DFT results

- Sc6AlN7 (Immm, No. 71): DFT-r2SCAN heat of formation -2.0 eV/atom
- Ti8Si2CN3 (Cm, No. 8): vdW-DF3-opt2 (remark: doubtful: it includes the strain energy of another functional's geometry) heat of formation -1.3 eV/atom
- GeBiGaTe4 (C2/m, No. 12), isolated sheet, layer count 1: r2SCAN+rVV10 heat of formation -0.1 eV/atom
- NaGaAs (C2/m, No. 12): DFT-PBEsol heat of formation -0.4 eV/atom
- Mn6Fe4CoGe (Amm2): optPBE-vdW (remark: doubtful: it includes the strain energy of another functional's geometry) heat of formation 0.1 eV/atom
- NaCa3Bi2H (Immm, No. 71): TM (remark: doubtful: it includes the strain energy of another functional's geometry) heat of formation -0.8 eV/atom
- NbTi2Te2Se4 (C2/m): optB88-vdW (remark: doubtful: it includes the strain energy of another functional's geometry) heat of formation -0.9 eV/atom
- Ru2NiCu5 (P3m1, No. 156): DFT-HSE06 (remark: doubtful: it includes the strain energy of another functional's geometry) heat of formation 0.2 eV/atom